Crystal; Space group; Method; Result
CaO3Pd; Imma; r2SCAN with spin–orbit coupling; "valence-band spin-splitting energy 0.00 meV; spin-splitting parameter α of the valence band 0.00 eV Å; energy separation of the spin-split conduction bands 0.00 meV; conduction band spin splitting parameter αc 0.00 eV Å"
C16H14BaO8; C2/c; r2SCAN with spin–orbit coupling; "valence-band spin-splitting energy 0.00 meV; spin-splitting parameter α of the valence band 0.00 eV Å; energy separation of the spin-split conduction bands 0.00 meV; conduction band spin splitting parameter αc 0.00 eV Å"
C30H28N4; P-1; r2SCAN with spin–orbit coupling; "valence-band spin-splitting energy 0.00 meV; spin-splitting parameter α of the valence band 0.00 eV Å; energy separation of the spin-split conduction bands 0.00 meV; conduction band spin splitting parameter αc 0.00 eV Å"
I6Li3Sc; C2; r2SCAN with spin–orbit coupling; "valence-band spin-splitting energy 0.00 meV; energy separation of the spin-split conduction bands 0.00 meV"